Calculated properties

We ran r²SCAN on the Al–Ag complex (AlZn–AgZn) in zinc monoxide (charge 0, C1 symmetry, local vibrational mode: the 3rd highest of 8) (remark: its lab check passed, but had no case like this) and found that its harm. freq. is 683 cm^-1.
When Ce incorporated on the Ga sublattice (CeGa) in GaAl3P4 (space group P-43m) (chemically ordered alloy) is calculated with DD-RSH-CAM, the nearest-neighbour Ce–P distance, charge state +1 is 2.62 angstrom, the Ce dopant offset from the lattice site at q = +1 is 0.06 angstrom, the nearest-neighbour Ce–P distance, charge state 0 is 2.73 angstrom and the Ce dopant offset from the lattice site at q = 0 is 0.07 angstrom.